| Formula | Space group | System | Method | Strain normal to the (0001) plane [%] |
|---|---|---|---|---|
| ferroelectric LiTaO3 | R3c | -3% biaxial strain in the (0001) plane | PBEsol | 1.966 |